Calculated properties

[r2SCAN meta-GGA] (10-10)-oriented rhombohedral LaRh2NiGa4 surface in R-3m, 3.6 Å film: density of states within about 0.2 eV of the Fermi energy = 0.412 states/eV per atom
[r2SCAN meta-GGA] orthorhombic VWRhPt in Pmmm: cell parameter a = 3.796 Å, unit cell dimension b = 3.848 Å, unit cell dimension c = 3.914 Å
[LDA (VWN)] MoP in P3m1, Zr substituting for Mo, 1 in 18: density of states within about 0.4 eV of the Fermi energy = 0.439 states/eV per atom
[HSE06 hybrid DFT] (101)-oriented tetragonal Cu2ZrF8 surface in I422, 9.4 Å film (remark: doubtful: two programs disagree under PBEsol): calculated electronic band gap = 4.9 eV
[GGA-PBEsol] (001)-oriented tetragonal AuInTe2 surface in I-42m, 6.9 Å film: CBM depth below vacuum = 4.1 eV
[GGA-PBEsol] TiPd4Au3 in C2/m, Ni substituting for Au (next to 4 Au and 8 Pd), 1 in 12: ΔE_sub = 0.6 eV
[DFT-LDA] (110)-oriented cubic CaYAuSn surface in F-43m, 7.8 Å film: E_vac − EF = 3.7 eV
[r2SCAN meta-GGA] (10-10)-oriented rhombohedral BaPt3 surface in R-3m, 7.9 Å film: E_vac − EF = 3.9 eV
[PBEsol+U] (10-10)-oriented rhombohedral K2MnGeF6 surface in R-3, 5.2 Å film: total magnetic moment per atom = 0.5 μB/atom
[MACE-MPA-0 (machine-learned potential)] tetragonal Hf2TiCrN4 in I-4m2, V_Cr^{×}, 32-atom cell, from the pure elements: defect formation enthalpy ΔHf = -0.5 eV
[rMS-RPBEl] trigonal TiTa3Nb2C3 in P3m1, Ta_Nb^{×} (site 1 of 2), 36-atom cell, from the pure elements (remark: doubtful: it includes the strain energy of another functional's geometry): defect formation enthalpy ΔHf = -0.1 eV
[TASK] 3R-CuAlO2, Ti_Cu, 1 in 13: calculated widest gap in the density of states around EF = 1.162 eV, calculated ε(lowest unoccupied) − ε(highest occupied) = 0.966 eV
[rVV10] rhombohedral InAlTe3 in R3m (remark: doubtful: the result may have an error that comes from the set-up or the analysis): density of states within about 0.4 eV of the Fermi energy = 0.353 states/eV per atom
[DFT-LDA] (100)-oriented tetragonal ZrIrPtZn surface in I-4m2, 10.2 Å film (remark: doubtful: it includes the strain energy of another functional's geometry): surface energy per unit area = 2.5 J/m²
[r2SCAN meta-GGA] orthorhombic Pd4Ag3AuZn2 in Amm2: ρ_calc = 11.57 g cm⁻³, mean nearest-neighbour distance = 2.689 Å, cell parameter a = 4.152 Å, unit cell dimension b = 4.155 Å, unit cell dimension c = 17.93 Å, mean bond length at the Au site for 12-fold coordination = 2.886 Å
[MS-PBEl] (100)-oriented orthorhombic ScTiN surface in Pnma, 8.0 Å film (remark: doubtful: the cells may differ in a second way, such as a distortion that only some of them made, so their differences needn't come from the stated change): density of states within about 0.2 eV of the Fermi energy = 0.830 states/eV per atom